DFT results

[r²SCAN] MgBe2P2 [No. 164]: magnetic moment per atom = 0.00 μB/atom
[r²SCAN+rVV10] Cs5(N3)Cl4 [No. 123]: highest zone-centre vibrational wavenumber excluding the longitudinal-optical (LO) shift = 2169 cm⁻¹, absolute Raman efficiency of the dominant line in the 120–400 cm⁻¹ window = 0.0 10⁻⁹ per cm and steradian, total Raman scattering efficiency in the 120–400 cm⁻¹ range (excluding LO modes) = 0.0 10⁻⁹ per cm and steradian, integrated intensity of the strongest Raman peak between 120 and 400 cm⁻¹ relative to the whole spectrum = 0.0 %
[r²SCAN+rVV10 with independent particles and HSE06's gap, at long wavelengths] K2ZnGeS4 [No. 134]: zero-frequency birefringence at the independent-particle level = 0.002, long-wavelength refractive index (IPA) = 2.16
[r²SCAN+rVV10] Pd2OCl2 [No. 141], (101)-oriented surface: surface energy per unit area = 0.73 J/m2